{"formula": "NH2 adsorbed on bare GaAs(110)", "case": "coverage 0.74 per nm², intact", "xc": "RPBE-D3//r2SCAN+rVV10", "remark": "the same calculation in r2SCAN+rVV10 missed its lab check", "E_slab+ads − E_slab − E_ads,free [eV]": -1.72}